Simulation summary

Mo<sub>3</sub>Se<sub>4</sub> in R-3m, No. 166, nanosheet, 1 ML / LDA / work function: 5.0 eV
PbCdNa<sub>2</sub>(110) in F-43m, No. 216, t<sub>film</sub> = 5.3 Å / WC / work function: 2.3 eV
Ta<sub>2</sub>ScYO<sub>8</sub> in P1, No. 1 / PBEsol (remark: doubtful) / hole mass (harmonic mean over directions): 2.843 m_e
NbTl<sub>3</sub>Se<sub>4</sub> in I-43m, No. 217 / r²SCAN / electron effective mass: 1.20 electron masses